DFT results

RPA@r²SCAN predicts that WCrB$_8$ (Pmmm, #47) has an energy relative to the composition-weighted average of CrB$_4$ and WB$_4$ in their Pnnm forms of 14.68 meV/atom.